Calculated properties

Ni2YSiP (100) [I4mm], 7.7 Å film by WC -> average DOS within approximately ±0.2 eV of the Fermi level 0.631 states/eV per atom
ScTi5N6 [C2/m], S substituting for N (site 2 of 2), 1 in 24 by LDA (remark: doubtful: it includes the strain energy of another functional's geometry) -> substitutional energy 3.10 eV